First-principles data

Q: What does DFT-LDA give for a coherent, periodic multilayer of rock-salt-type MgO and CaO with layers parallel to (001) (1 and 1 cation planes in turn, stress-free, space group P4/mmm, pseudocubic axes a ≤ b, single domain at 0 K and fixed strain) (remark: not checked against measurements; r2SCAN+rVV10 misses the rise in permittivity seen in real (Be,Mg)O films)?
A: The average static dielectric constant is 31.6, the zero-frequency relative permittivity along the layer normal is 36.6, the total (electronic + ionic) dielectric constant along a is 29.1, the total (electronic + ionic) dielectric constant along b is 29.1 and the static dielectric tensor component εcc is 36.6.

Task: estimate the r²SCAN result for Hf0.5Zr0.5O2:Y (Pca2₁, 12.5% cation-site substitution, 3.12% of O sites vacant for charge balance) ((111) film, -2% biaxial strain, one Hf14Zr14Y4O62 SQS) (remark: not checked against measurements).
Answer: tr(ε^S)/3 (static, relative) 23.3, εzz^S (static, z along the film normal) 24.2, mean electronic dielectric constant 4.71, static dielectric tensor component ε11 at fixed strain, with 1 along the long axis a 20.0, ε22(0), electronic plus ionic, at fixed strain 23.8 and κ along the polar axis c (static, fixed strain) 26.0

Q: What does r2SCAN+rVV10 give for P21/c ZrO2 with 6.25% of the cations replaced by La, charge-balanced by O vacancies at 1.56% site concentration (in-plane lattice fixed to the polar phase's (001) plane at +2% biaxial strain, most stable orientation of this phase, one Zr30La2O63 special quasirandom structure) (remark: not checked against measurements)?
A: The tr(ε^S)/3 (static, relative) is 20.7, the static permittivity normal to the film at fixed strain, with its long axis in the film's plane and its twofold axis in the film's plane is 23.6, the mean electronic dielectric constant is 4.82, the minimum principal value of the static relative permittivity tensor at fixed strain is 17.7, the intermediate principal component of the static permittivity tensor (clamped) is 21.0 and the highest principal component of the static clamped-strain permittivity is 23.6.

Task: estimate the r²SCAN result for tetragonal (P42/nmc) Hf0.5Zr0.5O2 (clamped to the polar phase's (001) plane at 0% biaxial strain, in its own lowest orientation, one quasi-random Hf16Zr16O64 cell) (remark: the same calculation in r2SCAN+rVV10 missed its lab check).
Answer: tr(ε^S)/3 (static, relative) 82.6, out-of-plane static dielectric constant (constant strain, c axis in plane) 117.8, minimum principal value of the static relative permittivity tensor at fixed strain 17.3, intermediate principal component of the static permittivity tensor (clamped) 111.7 and highest principal component of the static clamped-strain permittivity 118.7